Computed values

formula  case  theory  remark  segregation energy from the film's middle (negative if favorable) [eV per Lu]
free-standing (100) slab of polar orthorhombic (Pca21) Hf$_{0.5}$Zr$_{0.5}$O$_2$ with 6 cation layers  polar axis ∥ c, Hf–Zr alternating planes, 1×2 cell, bare, 2 Lu on Hf and 1 V_O per 51 Å² cell, dopants at the outermost cation layer of the lower-vacuum-level face (as found before doping)  r2SCAN on r2SCAN+rVV10 geometries  the same calculation in r2SCAN+rVV10 missed its lab check; the doped film is only metastable; includes a rearrangement of a face with the dopants in the middle  -0.281